Computed values

compound, case, functional, remark, result
"bare θ-TaN(0001), ending in Ta", "N atom (in C4H12NSi; bonded to 2 C and Si, and to Ta of the surface) of reacted SiMe2(NMe2)2 (split into C4H12NSi (on Ta) and C2H6N (on Ta)), coverage 1.12 per nm²", r2SCAN+rVV10, "the surface is metastable, as it has a lower form; other products may be lower", minimum bond distance r_min(N–C) 1.46 Å; length of the longest nitrogen–carbon bond 1.47 Å; N-Si bond distance 1.85 Å; interatomic distance of the N-Ta bond (adsorbate to substrate) 2.30 Å; height relative to the topmost heavy atom of the surface before adsorption 2.4 Å
OH-terminated α-cristobalite SiO₂(101) bearing 4.9 single Si–OH groups per square nanometer, "N atom (in C8H23N4Ta; bonded to 2 C and Ta; accepting an H bond from O; one of 3 alike) of the adsorbed product of the step O-Ta(NMe2)4* + H → O-Ta(NMe2)3(NMeCH2)* + H2 (earlier: Ta(NMe2)5 binds at O-H and loses NMe2 as HNMe2), coverage 0.61 per nm²", r2SCAN+rVV10, the product may have lower forms, minimum bond distance r_min(N–C) 1.46 Å; length of the longest nitrogen–carbon bond 1.47 Å; N-Ta bond distance 2.06 Å; H-to-acceptor distance in the hydrogen bond received from oxygen 1.72 Å; height relative to the topmost heavy atom of the surface before adsorption 1.9 Å
clean p(2×2)-reconstructed Si₀.₅Ge₀.₅(100) surface with asymmetric dimers, "N atom (in C9H17HfN2; bonded to 2 C and Hf; one of 2 alike) of reacted HfCp(NMe2)3 (split into C9H17HfN2 (on Ge) and C2H6N (on Si)), coverage 0.82 per nm²", r2SCAN+rVV10, one random arrangement of the alloy; other products may be lower, minimum bond distance r_min(N–C) 1.44 Å; length of the longest nitrogen–carbon bond 1.45 Å; N-Hf bond distance 2.03 Å; height relative to the topmost heavy atom of the surface before adsorption 3.5 Å